Formula & Space group & Functional & Calculated band gap [eV] \\
\hline
InGe$_3$O$_3$N$_3$ & No. 162 & HSE06 hybrid DFT & 3.68 \\
scandium aluminate perovskite & No. 62 & PBE0 & 7.38 \\